{"compound": "γ-SeO2", "space_group": "Pmc21", "system": "applied [001]–[100] shear of +5.4%", "method": "HSE06+D3(BJ)", "calculated direct band gap [eV]": 5.258}